DFT results

| compound | case | functional | remark | result |
|---|---|---|---|---|
| amorphous In-Ga-Zn-O (In:Ga:Zn = 1:2:1) | O atom (bonded to 2 Ga and 1 Zn; 2.79 Å from the defect) at interstitial H (charge +1; as a hydroxyl; nearest metals Zn at 2.4 Å, Ga at 2.5 Å, In at 2.7 Å, Zn at 2.8 Å and Zn at 2.9 Å) | LAK on r²SCAN geometries | such values missed their lab check; a learned potential made the glass | quadrupole coupling C_Q of ¹⁷O 4.08 MHz |
| a-GaZnO (Ga:Zn = 1:2) | O atom (bonded to 4 Zn; 3.01 Å from the defect) at an O vacancy (charge +2; the missing O was bonded to 1 Ga and 3 Zn; nearest metals Zn at 2.1 Å, Ga at 2.3 Å, Zn at 2.5 Å, Zn at 2.7 Å and Zn at 2.9 Å) | HSE06 on r²SCAN geometries | such values missed their lab check; a learned potential made the glass; includes a lasting rearrangement of the glass | quadrupole coupling C_Q of ¹⁷O -1.87 MHz |
| amorphous In-Ga-Zn-O (In:Ga:Zn = 2:1:3) | O atom (bonded to 1 In and 4 Zn; to 1 In and 3 Zn without the defect; 3.33 Å from the defect) at interstitial H (charge -1; as a hydroxyl; nearest metals In at 2.3 Å, In at 2.5 Å, Zn at 2.5 Å, Zn at 2.6 Å and Zn at 2.7 Å) | DFT-r2SCAN | such values missed their lab check; a learned potential made the glass; metals trap two of the electrons, and in HSE06 such forms are almost never as stable as charge +1 | quadrupole coupling C_Q of ¹⁷O -2.05 MHz; field-gradient asymmetry η 0.74 |
| amorphous In-Ga oxide (In:Ga = 1:2) | O atom (bonded to 1 In and 2 Ga; 3.35 Å from the defect) at interstitial H (charge -1; as H on metal; nearest metals Ga at 1.6 Å, Ga at 2.0 Å, Ga at 2.9 Å, Ga at 3.0 Å and In at 3.1 Å) | HSE06 on r²SCAN geometries | such values missed their lab check; a learned potential made the glass; usually not the lowest form at this charge | quadrupole coupling C_Q of ¹⁷O 5.56 MHz |
| amorphous In-Ga-Zn-O (In:Ga:Zn = 1:4:1) | O atom (bonded to 2 In and 1 Ga; 3.01 Å from the defect) at interstitial H (charge +1; as a hydroxyl; nearest metals Ga at 2.4 Å, Ga at 2.6 Å, In at 2.6 Å, Zn at 2.8 Å and In at 3.3 Å) | LAK on r²SCAN geometries | such values missed their lab check; a learned potential made the glass; includes a lasting rearrangement of the glass | quadrupole coupling C_Q of ¹⁷O 5.44 MHz |
| a-GaZnO (Ga:Zn = 1:5) | O atom (bonded to 1 Ga and 3 Zn; 2.82 Å from the defect) at an O vacancy (charge 0; the missing O was bonded to 4 Zn; nearest metals Zn at 1.6 Å, Zn at 1.7 Å, Zn at 1.7 Å, Zn at 2.0 Å and Zn at 3.1 Å) | LAK on r²SCAN geometries | such values missed their lab check; a learned potential made the glass; the sign means little, as η is near 1 | quadrupole coupling C_Q of ¹⁷O 4.26 MHz |
| amorphous In-Ga-Zn-O (In:Ga:Zn = 5:1:6) | O atom (bonded to 1 In, 1 Ga and 2 Zn; 3.65 Å from the defect) at interstitial H (charge +1; as a hydroxyl; nearest metals Zn at 2.4 Å, Zn at 2.4 Å, In at 2.6 Å, Ga at 2.7 Å and In at 2.9 Å) | DFT-r2SCAN | such values missed their lab check; a learned potential made the glass | quadrupole coupling C_Q of ¹⁷O -3.20 MHz; field-gradient asymmetry η 0.71 |
| low-density non-crystalline InGaZnO4 (mass density 5.24 g/cm³) | O atom (bonded to 1 In, 1 Ga and 2 Zn; 2.69 Å from the defect) at an O vacancy with one H 3.9 Å away (charge -1; as H on metal; the missing O was bonded to 2 In and 1 Ga; the metals nearest to the vacant site are In at 1.6 Å, In at 2.0 Å, In at 2.9 Å, In at 3.5 Å and Ga at 3.5 Å) | DFT-r2SCAN | such values missed their lab check; a learned potential made the glass; metals trap two of the electrons, and in HSE06 such forms are almost never as stable as charge +1 | quadrupole coupling C_Q of ¹⁷O -1.49 MHz; field-gradient asymmetry η 0.28 |
| amorphous In-Ga-Zn oxide (In:Ga:Zn = 3:2:1) | O atom (bonded to 4 In; 2.96 Å from the defect) at interstitial H (charge -1; as H on metal; nearest metals Ga at 1.6 Å, In at 2.3 Å, Zn at 2.7 Å, In at 2.8 Å and In at 3.3 Å) | LAK on r²SCAN geometries | such values missed their lab check; a learned potential made the glass; usually not the lowest form at this charge | quadrupole coupling C_Q of ¹⁷O -1.30 MHz |
| amorphous In-Ga-Zn-O (In:Ga:Zn = 10:1:1) | O atom (bonded to 4 In; 3.48 Å from the defect) at interstitial H (charge +1; as a hydroxyl; nearest metals In at 2.7 Å, In at 2.7 Å, In at 2.7 Å, In at 3.2 Å and In at 3.2 Å) | DFT-r2SCAN | such values missed their lab check; a learned potential made the glass; the structure isn't a minimum in HSE06 | quadrupole coupling C_Q of ¹⁷O 2.53 MHz; field-gradient asymmetry η 0.45 |
| amorphous In-Ga-Zn-O (In:Ga:Zn = 3:1:1) | O atom (bonded to 2 In, 1 Ga and 1 Zn; 3.85 Å from the defect) at interstitial H (charge +1; as a hydroxyl; nearest metals Zn at 2.3 Å, In at 2.6 Å, In at 2.6 Å, In at 2.6 Å and In at 3.0 Å) | LAK on r²SCAN geometries | such values missed their lab check; a learned potential made the glass; the structure isn't a minimum in HSE06; includes a lasting rearrangement of the glass | quadrupole coupling C_Q of ¹⁷O 3.73 MHz |
| amorphous In-Zn oxide (In:Zn = 2:1) | O atom (bonded to 1 In and 2 Zn at 1.87 to 2.05 Å), defect-free, quenched sample 6 | DFT-r2SCAN | such values missed their lab check; a learned potential made the glass | quadrupole coupling C_Q of ¹⁷O -4.58 MHz; field-gradient asymmetry η 0.68 |
| amorphous Ga2O3 | O atom (bonded to 3 Ga at 1.82 to 1.94 Å) (the higher in coupling of 2 such), defect-free, quenched sample 8 | HSE06 on r²SCAN geometries | such values missed their lab check; a learned potential made the glass | quadrupole coupling C_Q of ¹⁷O 6.85 MHz |
| a-InGaO (In:Ga = 2:1) | O atom (bonded to 2 In and 1 Ga at 1.86 to 2.23 Å), defect-free, melt-quenched sample 6 | HSE06 on r²SCAN geometries | such values missed their lab check; a learned potential made the glass | quadrupole coupling C_Q of ¹⁷O 5.85 MHz |
| amorphous Ga-Zn oxide (Ga:Zn = 2:1) | O atom (bonded to 1 Ga and 2 Zn at 1.82 to 1.94 Å), defect-free, quenched sample 5 | DFT-r2SCAN | such values missed their lab check; a learned potential made the glass | quadrupole coupling C_Q of ¹⁷O 3.91 MHz; field-gradient asymmetry η 0.58 |
| a-InGaO (In:Ga = 1:5) | O atom (bonded to 2 In and 1 Ga; 2.80 Å from the defect) at an O vacancy (charge +2; the missing O was bonded to 2 In and 2 Ga; nearest metals Ga at 1.7 Å, Ga at 2.2 Å, In at 2.5 Å, In at 2.9 Å and Ga at 3.1 Å) | HSE06 on r²SCAN geometries | such values missed their lab check; a learned potential made the glass; includes a lasting rearrangement of the glass | quadrupole coupling C_Q of ¹⁷O 4.78 MHz |
| a-InZnO (In:Zn = 5:1) | O atom (bonded to 3 In and 1 Zn; 3.97 Å from the defect) at an O vacancy holding one H (charge +1; as H on metal; the missing O was bonded to 4 In; nearest metals In at 2.0 Å, In at 2.3 Å, In at 2.5 Å, In at 2.9 Å and Zn at 3.4 Å) | HSE06 on r²SCAN geometries | such values missed their lab check; a learned potential made the glass | quadrupole coupling C_Q of ¹⁷O 1.78 MHz |
| a-GaZnO (Ga:Zn = 1:1) | O atom (bonded to 1 Ga and 3 Zn at 1.89 to 2.08 Å), defect-free, melt-quenched sample 4 | DFT-r2SCAN | such values missed their lab check; a learned potential made the glass | quadrupole coupling C_Q of ¹⁷O -2.78 MHz; field-gradient asymmetry η 0.26 |
| amorphous In-Ga-Zn-O (In:Ga:Zn = 2:1:1) | O atom (bonded to 2 In and 1 Ga; to 2 In and 2 Ga without the defect; 3.82 Å from the defect) at an O vacancy (charge +2; the missing O was bonded to 1 In, 2 Ga and 1 Zn; nearest metals Ga at 2.1 Å, Ga at 2.3 Å, In at 2.7 Å, Ga at 3.0 Å and Zn at 3.0 Å) | HSE06 on r²SCAN geometries | such values missed their lab check; a learned potential made the glass; includes a lasting rearrangement of the glass | quadrupole coupling C_Q of ¹⁷O 3.04 MHz |
| amorphous In-Ga-Zn-O (In:Ga:Zn = 3:1:2) | O atom (bonded to 2 In and 2 Zn; 2.83 Å from the defect) at two interstitial H from a split H2 (charge 0; as one H on metal and a hydroxyl; the metals nearest to either H are Zn at 1.6 Å, Zn at 1.9 Å, Ga at 2.3 Å, Zn at 2.5 Å and In at 2.7 Å) | LAK on r²SCAN geometries | such values missed their lab check; a learned potential made the glass; includes a lasting rearrangement of the glass; the sign means little, as η is near 1 | quadrupole coupling C_Q of ¹⁷O -1.10 MHz |
| amorphous In-Ga-Zn-O (In:Ga:Zn = 1:3:6) | O atom (bonded to 3 Ga at 1.86 to 2.00 Å), defect-free, melt-quenched sample 5 | HSE06 on r²SCAN geometries | such values missed their lab check; a learned potential made the glass | quadrupole coupling C_Q of ¹⁷O 3.82 MHz |
| amorphous In-Ga-Zn oxide (In:Ga:Zn = 4:1:1) | O atom (bonded to 4 In; 3.13 Å from the defect) at an O vacancy holding one H (charge +1; as H on metal; the missing O was bonded to 4 In; nearest metals In at 2.1 Å, In at 2.2 Å, In at 2.3 Å, In at 2.8 Å and In at 3.8 Å) | LAK on r²SCAN geometries | such values missed their lab check; a learned potential made the glass; the sign means little, as η is near 1 | quadrupole coupling C_Q of ¹⁷O 2.50 MHz |
| a-InGaO (In:Ga = 3:1) | O atom (bonded to 2 In and 1 Ga; to 3 In and 1 Ga without the defect; 2.64 Å from the defect) at interstitial H (charge +1; as a hydroxyl; nearest metals In at 2.6 Å, In at 2.6 Å, In at 2.6 Å, In at 2.8 Å and In at 3.2 Å) | HSE06 on r²SCAN geometries | such values missed their lab check; a learned potential made the glass; includes a lasting rearrangement of the glass | quadrupole coupling C_Q of ¹⁷O -3.92 MHz |
| amorphous In-Ga-Zn-O (In:Ga:Zn = 2:3:1) | O atom (bonded to 1 In, 2 Ga and 1 Zn at 1.88 to 2.27 Å), defect-free, melt-quenched sample 8 | DFT-r2SCAN | such values missed their lab check; a learned potential made the glass | quadrupole coupling C_Q of ¹⁷O 4.19 MHz; field-gradient asymmetry η 0.68 |
| a-InZnO (In:Zn = 1:1) | O atom (neighbours Zn at 1.91 Å (which has 4 O), Zn at 2.00 Å (4 O), Zn at 2.01 Å (4 O), In at 2.13 Å (4 O); 2.89 Å from the defect) at an O vacancy (charge 0; the missing O was bonded to 1 In and 2 Zn; nearest metals Zn at 1.4 Å, Zn at 1.7 Å, In at 1.9 Å, Zn at 3.4 Å and Zn at 3.5 Å) | LAK on r²SCAN geometries | such values missed their lab check; a learned potential made the glass | quadrupole coupling C_Q of ¹⁷O -1.51 MHz; field-gradient asymmetry η 0.46 |
| amorphous In-Ga-Zn-O (In:Ga:Zn = 4:2:3) | O atom (bonded to 2 Ga and 1 Zn; 3.17 Å from the defect) at an O vacancy holding one H (charge -1; as H on metal; the missing O was bonded to 2 In and 2 Zn; nearest metals In at 1.7 Å, In at 2.1 Å, Zn at 2.3 Å, Zn at 2.3 Å and In at 3.2 Å) | HSE06 on r²SCAN geometries | such values missed their lab check; a learned potential made the glass; metals trap two of the electrons, and in HSE06 such forms are almost never as stable as charge +1; the sign means little, as η is near 1 | quadrupole coupling C_Q of ¹⁷O -5.03 MHz |
| amorphous In-Zn oxide (In:Zn = 1:2) | O atom (bonded to 2 In and 1 Zn; to 3 In and 1 Zn without the defect; 3.14 Å from the defect) at an O vacancy holding one H (charge -1; as H on metal; the missing O was bonded to 3 Zn; nearest metals Zn at 1.7 Å, Zn at 1.7 Å, Zn at 2.8 Å, Zn at 3.1 Å and In at 3.1 Å) | LAK on r²SCAN geometries | such values missed their lab check; a learned potential made the glass; it may ionize in a larger cell; metals trap two of the electrons, and in HSE06 such forms are almost never as stable as charge +1; includes a lasting rearrangement of the glass | quadrupole coupling C_Q of ¹⁷O 3.94 MHz |